Within r2SCAN+U, Ni2IrO5 in P-1 is found to have a mean atomic volume of 10.1 Å³/atom.